Computed values

WC run on Al2 O1 Sc6 (space group Fm3̄m) finished: formation energy from the elements = -0.96 eV/atom
DFT-r2SCAN run on Hf2 N6 Nb1 Sc3 (space group C2/m) finished: formation energy from the elements = -1.99 eV/atom
DFT-HSE06 run on Ba2Ta2O7 (space group C2/m) finished: formation energy from the elements = -3.03 eV/atom
DFT-HSE06 run on Ag3 Cd2 Cu1 Si2 Te8 (space group C2) finished: formation energy from the elements = -0.28 eV/atom
DFT-PBEsol run on Ag1 Ba1 O6 Sb1 Sr1 (space group I4̄) finished: formation energy from the elements = -1.78 eV/atom
DFT-PBEsol run on Sc3Mn2PdGe3 (space group Amm2) (remark: not the ground state) finished: formation energy from the elements = -0.73 eV/atom
DFT-HSE06 run on Be1 Cl3 Tl1 (space group C2/m) finished: formation energy from the elements = -1.40 eV/atom
r2SCAN+rVV10 run on Mo2VReTe8 (space group Imm2) finished: formation energy from the elements = -0.26 eV/atom
DFT (LDA) run on As3 Fe4 Nb2 P1 Zr2 (space group Pm) (remark: doubtful: it includes the strain energy of another functional's geometry) finished: formation energy from the elements = -0.87 eV/atom
PBEsol+D3(BJ)+SOC run on In2 Po5 (space group C2/m), ultrathin sheet, number of layers: 1 (remark: doubtful: it includes the strain energy of another functional's geometry) finished: formation energy from the elements = 0.24 eV/atom
DFT-r2SCAN run on Ba5 S6 Sn1 (space group C2/m) finished: formation energy from the elements = -2.09 eV/atom
vdW-DF2 run on TiMn2Sb (space group Fm-3m) (remark: doubtful: it includes the strain energy of another functional's geometry) finished: formation energy from the elements = 0.24 eV/atom
r2SCAN+D3(BJ) run on Pt2 Se6 Te2 Ti1 Zr1 (space group Cm) finished: formation energy from the elements = -0.90 eV/atom
DFT-PBEsol run on BaCa4Te5 (space group C2/m) finished: formation energy from the elements = -1.67 eV/atom
DFT-r2SCAN run on As4 Ga2 Mg1 Sr2 (space group C2/m) finished: formation energy from the elements = -0.85 eV/atom
DFT (LDA) run on O4 Pb1 Zr1 (space group I4₁md) (remark: doubtful: it includes the strain energy of another functional's geometry) finished: formation energy from the elements = -2.43 eV/atom
SCAN run on VMoNi8 (space group P4/m) (remark: doubtful: it includes the strain energy of another functional's geometry) finished: formation energy from the elements = -0.09 eV/atom
DFT-PBEsol run on Co2 Cu1 Ti3 (space group P3̄m1) finished: formation energy from the elements = -0.29 eV/atom
DFT-r2SCAN run on Ti2PdN (space group R-3m) finished: formation energy from the elements = -1.26 eV/atom
DFT-r2SCAN run on As1 N2 S2 Y6 (space group C2/m) finished: formation energy from the elements = -1.82 eV/atom
PET-OMat-S (machine-learned potential) run on FeCoGaSi (space group F-43m) finished: formation energy from the elements = -0.31 eV/atom
DFT-PBEsol run on K4FeOsRu2O12 (space group R3m) (remark: doubtful) finished: formation energy from the elements = -1.34 eV/atom
DFT-r2SCAN run on BiSbSeTe2, sheet finished: formation energy from the elements = -0.25 eV/atom
DFT-PBEsol run on Au8 In1 (space group C2/m) finished: formation energy from the elements = -0.06 eV/atom